Q: What does rSCAN give for C substituting for N (site 2 of 2) in ScAl5N6 [C2/m] (1 in 18) (remark: doubtful: it includes the strain energy of another functional's geometry)?
A: The substitution energy is 4.6 eV.

Task: estimate the DFT-LDA result for a two-dimensional structure of GeSb2Se2Te2 [R3m, #160] (1 layer) (remark: doubtful).
Answer: conduction band minimum below the vacuum level 4.7 eV